Simulation summary

According to rev-vdW-DF2, In2Ga4SeS5 (Cm) (+5.4% shear strain between [010] and [100]) has a calculated smallest direct gap of 0.822 eV. At the HSE06+D3(BJ) level, C8H6I4 (P-1) (at 1.5 GPa) shows a calculated smallest direct gap of 3.394 eV and a hole mass (harmonic mean over directions) of 0.881 m_e. According to hybrid DFT (HSE06), InGa₄AlP₆ (Pmm2, #25) (+1% uniaxial strain along [001]) has a calculated smallest direct gap of 2.293 eV, a hole mass (harmonic mean over directions) of 0.260 m_e, an energy relative to the unstrained cell of 0.618 meV/atom and a uniaxial stress, positive in tension of 0.965 GPa. At the hybrid DFT (HSE06) level, Cd₃Zn₅S₄Se₄ (P3m1, #156) shows a calculated smallest direct gap of 1.785 eV. At the DFT (r2SCAN) level, wolframite-type ScTaO4 (P2/c) shows a calculated smallest direct gap of 4.608 eV. According to hybrid DFT (HSE06), SnGeSeTe (R3m, #160) has a calculated smallest direct gap of 0.555 eV. According to GLLB-SC, BaScCuSe3 (Cmcm) (+3% uniaxial strain along [100]) has a calculated smallest direct gap of 2.260 eV. At the B1WC level, KO (Cmce) (+1.5% uniaxial strain along [100], other dimensions held) shows a calculated smallest direct gap of 3.881 eV.